At the MACE-MPA-0 (machine-learned potential) level, Al3NiCoRu (P4mm) (-1% biaxial strain in the (110) plane) shows a lowest optical phonon at the zone centre (negative if imaginary) of 123.6 cm⁻¹.
According to BEEF-vdW, Ge2P2Te5 (P-3m1) has a lowest optical phonon at the zone centre (negative if imaginary) of -116.0 cm⁻¹.
At the DFT (PBEsol) level, Zn2NiCuSr (Cmcm) shows a lowest optical phonon at the zone centre (negative if imaginary) of 47.11 cm⁻¹.
According to DFT (r2SCAN), Pt3Cd2Si (R-3m) has a lowest optical phonon at the zone centre (negative if imaginary) of -53.36 cm⁻¹.
At the DFT (PBEsol) level, GaAu2 (P63/mmc) shows a lowest optical phonon at the zone centre (negative if imaginary) of 58.77 cm⁻¹.
At the DFT (PBEsol) level, AuAs (Imma) shows a lowest optical phonon at the zone centre (negative if imaginary) of 47.27 cm⁻¹.
At the DFT (PBEsol) level, ZnPt4La (P-6m2) shows a lowest optical phonon at the zone centre (negative if imaginary) of 30.06 cm⁻¹.
According to hybrid DFT (HSE06), VAlO4 (F-43m) (+2% biaxial strain in the (001) plane) has a lowest optical phonon at the zone centre (negative if imaginary) of 55.91 cm⁻¹.
At the DFT (r2SCAN) level, Ba2SeH2 (I4/mmm) shows a lowest optical phonon at the zone centre (negative if imaginary) of 72.02 cm⁻¹, a mean electronic relative permittivity of 4.705, a long-wavelength refractive index (mean over directions) of 2.169 and a birefringence (extraordinary less ordinary index) of -0.004.
At the BEEF-vdW level, AgScS2 (P-3m1) shows a lowest optical phonon at the zone centre (negative if imaginary) of 29.01 cm⁻¹.
At the DFT (PBEsol) level, 2H-CuAlO2 (P63/mmc) shows a lowest optical phonon at the zone centre (negative if imaginary) of 71.51 cm⁻¹, a mean lattice thermal conductivity at 300 K of 60.39 W/(m K), a lattice thermal conductivity across the c axis at 300 K of 53.84 W/(m K), a lattice thermal conductivity along the c axis at 300 K of 73.47 W/(m K) and a mean lattice thermal conductivity at 300 K with a single isotope of each element of 61.22 W/(m K). Measurements on CuAlO2 (delafossite, R-3m) find a thermal conductivity of 3.5 W/(m K) (298 K) and a thermal conductivity of 3.5 W/(m K) (298 K, bulk material).
At the Stillinger-Weber (force field) level, Zn2Cd3Se2Te3 (R3m) (+1.5% biaxial strain in the (0001) plane) shows a lowest optical phonon at the zone centre (negative if imaginary) of 34.01 cm⁻¹.
According to PET-MAD-S 1.6 (machine-learned potential), GaLiSi (P63/mmc) has a lowest optical phonon at the zone centre (negative if imaginary) of -108.3 cm⁻¹.
According to DFT (PBEsol), MgHg2Zn5Te8 (P3m1) has a lowest optical phonon at the zone centre (negative if imaginary) of 15.27 cm⁻¹, a mean lattice thermal conductivity at 300 K of 2.274 W/(m K), a lattice thermal conductivity across the c axis at 300 K of 2.745 W/(m K), a lattice thermal conductivity along the c axis at 300 K of 1.332 W/(m K) and a mean lattice thermal conductivity at 300 K with a single isotope of each element of 2.316 W/(m K).
At the PET-MAD-S 1.6 (machine-learned potential) level, Cu3PtRh2 (Amm2) (+4.5% shear strain between [100] and [010]) shows a lowest optical phonon at the zone centre (negative if imaginary) of 112.8 cm⁻¹.
At the DFT (PBEsol) level, FeMnSi8 (Cmmm) shows a lowest optical phonon at the zone centre (negative if imaginary) of 133.4 cm⁻¹.